With PBEsol on HSE06 geometries, we obtain for a pair made of a Li-for-Ga substitution and a H interstitial defect (Li_Ga–H_i) in monoclinic gallium(III) oxide (S = 1/2 center of charge 0 and roughly C1 symmetry, on the Ga site coordinated by 4 O at 1.84 Å on average) a summed spin population Σρ(Ga) of -0.02 electrons, a summed spin population Σρ(H) of 0.00 electrons, a summed spin population Σρ(Li) of 0.00 electrons and a summed spin population Σρ(O) of 1.02 electrons.
Calculations on a Pd-for-Ga substitution (Pd_Ga) in wurtzite gallium(III) nitride (charge state -1, S = 1, approximately Cs symmetry) with DD-PBE0 on HSE06 geometries yield a summed spin population Σρ(Ga) of 0.06 electrons, a summed spin population Σρ(N) of 0.78 electrons and a summed spin population Σρ(Pd) of 1.17 electrons.
With r²SCAN on HSE06 geometries, we obtain for a pair made of a Ga-for-In substitution and a Zn-for-In substitution (Ga_In–Zn_In) in bixbyite indium(III) oxide [Ia-3] (defect charge 0, S = 1/2, In positions (6 × O, d_avg = 2.18 Å) and (6 × O, d_avg = 2.19 Å), ~C1 point symmetry) (remark: a lower, rearranged state exists) a summed spin population Σρ(Ga) of -0.01 electrons, a summed spin population Σρ(In) of -0.02 electrons, a summed spin population Σρ(O) of 1.02 electrons and a summed spin population Σρ(Zn) of 0.01 electrons.
With DD-PBE0 on HSE06 geometries, we obtain for a pair made of a W-for-In substitution and an In vacancy defect (W_In–Vac_In) in IGZO [P2/m] (row-ordered Ga/Zn, charge state -1, S = 1/2, at the In site (6 O, average distance 2.19 Å) and the In site (6 O, average distance 2.19 Å), approximately C1 symmetry) (remark: sensitive to the k-mesh) a summed spin population Σρ(Ga) of 0.01 electrons, a summed spin population Σρ(In) of 0.04 electrons, a summed spin population Σρ(O) of 0.19 electrons, a summed spin population Σρ(W) of 0.76 electrons and a summed spin population Σρ(Zn) of 0.00 electrons.